DFT results

HSE06 run on Rb2PbCl4 (space group C2/m) (remark: doubtful: it relaxed to a cell whose proportions differ from the given one's by over 8%) finished: formation enthalpy = -1.70 eV per atom
SevenNet-0 (machine-learned potential) run on Li2UO3 (space group C2/m) finished: wavenumber of the lowest-lying optical phonon at the Brillouin zone centre (negative if imaginary) = 53.98 cm⁻¹
PET-OMat-S (machine-learned potential) run on CaAu4In2Sn (space group R-3m) finished: V/N = 22.2 Å³ per atom
r2SCAN run on Nb2VMo (space group P4/mmm) finished: bulk modulus B = 200 GPa
HSE06 run on ScTaO4 (space group P1) finished: computed band gap = 4.87 eV
HSE06 run on ordered Cd0.5Zn0.5Se0.75Te0.25 (space group C2), biaxial ε_∥ = -1%, (001) plane finished: computed band gap = 1.76 eV
MACE-MPA-0 (machine-learned potential) run on Sr3Mg2Sb4 (space group C2/m) finished: V/N = 32.5 Å³ per atom
PBEsol run on Y6Te2S (space group C2/m), with the lattice vectors of In6Te2S finished: electronic density of states near the Fermi level (within about 0.2 eV) = 0.937 states/eV per atom
r2SCAN run on CdGa2SiO6 (space group R3) (remark: doubtful: the result may have an error that comes from the set-up or the analysis) finished: average first-shell bond length around the Ga site = 2.007 angstrom
r2SCAN+D3(BJ) run on ordered Cd0.5Hg0.5Te0.75S0.25 (space group P1) (remark: doubtful: the gap is so narrow that the bands may be inverted) finished: m_e* = 0.03 m_0
WC run on manganic fluoride (space group Pm-3m), FM spin arrangement finished: net magnetization = 1.00 Bohr magnetons per atom
MACE-MPA-0 (machine-learned potential) run on Ag3BiO4 (space group Aem2) (remark: doubtful) finished: arithmetic mean of the Voigt and Reuss shear moduli = 14.07 GPa, modulus of elasticity (Hill average) = 38.37 GPa, frequency of the highest optical mode at Γ in the computed cell = 440.0 cm⁻¹, total-energy difference E − E(ordered I-42m) = -55.80 meV atom⁻¹, polycrystalline Poisson's ratio ν (Hill average) = 0.364, speed of sound (longitudinal, polycrystalline) = 2.854 km/s
PBEsol run on Chevrel-phase NpMo6Se8, biaxial ε_∥ = +1%, (0001) plane finished: length of lattice vector a = 9.342 angstrom, length of lattice vector c = 11.78 angstrom, ρ_calc = 8.080 g/cm^3, avg. NN distance r_NN = 2.543 angstrom, d_min(Se–first shell) = 2.503 angstrom, first-shell Se bond distance (max.) = 3.027 angstrom; vs experiment: unstrained NpMo6Se8 (rhombohedral, R-3): a = 9.45, c = 11.91 Å (hexagonal axes)
PBEsol run on Sr2NbN3 (space group C2/c), biaxial ε_∥ = +1%, (001) plane finished: computed band gap = 2.30 eV
r2SCAN+rVV10 run on TiZr2S2Se4 (space group P3m1), pressure: 0.5 GPa finished: computed band gap = 0.23 eV
LDA+U run on MnTiBr6 (space group R-3) finished: net magnetization = 0.62 Bohr magnetons per atom
r2SCAN run on Tl4AsP3S8Se8 (space group C2), with the lattice vectors of In4AsP3S8Se8 (remark: doubtful) finished: m_e* = 0.27 m_0
PBEsol run on CsPrS2 (space group R-3m), at 1 GPa finished: net magnetization = 0.50 Bohr magnetons per atom
PBEsol run on La3Au2Pb4 (space group C2/m) finished: V/N = 28.3 Å³ per atom
DD-r2SCANH run on Sc2NbSbO8 (space group Cmmm) finished: computed band gap = 3.59 eV
HSE06 run on Mg4Sc6HfZr (space group I4/mmm), -2% biaxial strain in the (001) plane finished: computed band gap = 0.00 eV
PBEsol run on Hg5SSeTe3 (space group R3m), -0.8% biaxial strain in the (0001) plane finished: V/N = 31.3 Å³ per atom
HSEsol+SOC run on CoGe2 (space group P42/mnm), +1% biaxial strain in the (001) plane finished: electronic density of states near the Fermi level (within about 0.2 eV) = 0.292 states/eV per atom, ΔE vs. the undeformed cell = 1.630 meV atom⁻¹, mean in-plane stress (negative in compression) = 1.967 GPa
PBEsol run on HfTa3Zn8 (space group P3m1), with the lattice vectors of HfZr3Zn8 finished: avg. NN distance r_NN = 2.650 angstrom, average distance from the Ta site to its 16 nearest neighbors = 3.039 angstrom
PBEsol+DMFT run on La3Fe2O3P2 (space group I4/mmm), shear strain of +1.5% between the [100] and [001] directions finished: largest screened d-shell local moment in the paramagnetic phase = 0.223 Bohr magnetons, maximum equal-time d-shell moment = 1.570 Bohr magnetons, quasiparticle mass enhancement factor m*/m_b = 1.265
HSE06+D3 run on Hf2TiS4Se2 (space group Cm) finished: computed lowest direct bandgap = 1.130 eV
PBEsol run on copper germanium telluride (space group Cc) finished: V/N = 26.4 Å³ per atom
LAK run on TiPd7 (space group Fm-3m), pressure: 3 GPa finished: computed band gap = 0.00 eV
HSE03 run on Sc3Zn4 (space group I4/mmm) finished: V/N = 18.5 Å³ per atom
r2SCAN run on Ti4B2SnPb (space group P2/m) finished: average distance from the B site to its 6 nearest neighbors = 2.213 angstrom
PBEsol run on Ba2TaO4 (space group I4/mmm) finished: electronic density of states near the Fermi level (within about 0.2 eV) = 0.302 states/eV per atom, arithmetic mean of the Voigt and Reuss shear moduli = 55.39 GPa, modulus of elasticity (Hill average) = 145.0 GPa, C11 = 242.6 GPa, C12 = 62.70 GPa, C13 = 79.39 GPa
HSE06 run on CaYLi2Sn2 (space group P-3m1) finished: electronic density of states near the Fermi level (within about 0.2 eV) = 0.365 states/eV per atom